Calculated properties

formula & symmetry & theory & result \\
\hline
Tl2Ag2MnO6 & C2/m & r²SCAN & total magnetic moment per atom 0.0 μB/atom \\
Cs2UBr2Cl4 & I4/mmm & HSE06 & calculated energy band gap 3.2 eV \\
FeCrB$_3$ & Cmcm & r²SCAN & intraband plasma frequency 2.87 eV; root-mean-square Fermi velocity 2.85 ×10⁵ m/s; λ × ρ$_0$ 18.2 ×10⁻¹⁶ Ω m²; ħω_p,min 2.26 eV; largest principal plasma frequency 3.37 eV; best-axis ρλ 13.9 ×10⁻¹⁶ Ω m² \\
In$_2$PdLa$_2$ & C2/m & r²SCAN & DOS at E$_F$ 0.66 per eV per atom \\
CuAc$_2$LaS$_5$ & Cmc2$_1$ & r²SCAN & volume per atom 25 Å^3/atom \\
MoAgF$_6$ & P$\bar{1}$ & r²SCAN+U & shear modulus G 4.7 GPa; tensile modulus 12.6 GPa; Poisson's ratio 0.35; density 4.26 g/cm³; B 13.4 GPa; universal anisotropy index A^U 7.0 \\
ZnRhNb$_2$ & P4/mmm & r²SCAN & Bader volume averaged over Nb sites 14.8 Å3; Bader volume averaged over Rh sites 19.1 Å3; Bader volume averaged over Zn sites 13.9 Å3 \\
La4CBi2 & I4/mmm & r²SCAN+rVV10 & occupied Bi 6s band centre relative to E$_F$ -11.01 eV; number of 6p electrons per bismuth atom in filled states 3.7; occupied Bi 6p band centre relative to E$_F$ -2.57 eV \\
CaFe3F9 & P21/m & r²SCAN+U & total magnetic moment per atom 0.0 μB/atom \\
TmCaNaBr$_6$ & P$\bar{3}$1c & r²SCAN+rVV10 & m*$_{DOS}$ (electrons) 3.7 m_0; conduction-band effective DOS at 300 K 1.8e+20 cm^-3; gap to the next-higher conduction band 0.00 eV; effective mass of a hole (m*$_h$) 1.9 m_0; valence-band density-of-states effective mass 2.9 m_0; effective density of states in the valence band at 300 K 1.2e+20 cm^-3 \\
CoV$_2$O$_6$·4H$_2$O & C2/c & r²SCAN+U & E$_{hull}$ 8 meV per atom; density 2.56 g/cm³ \\
CrMnIr6 & P-6m2 & r²SCAN & magnetisation μ$_{0M}$ 0.075 T; P(E$_F$) 24 % \\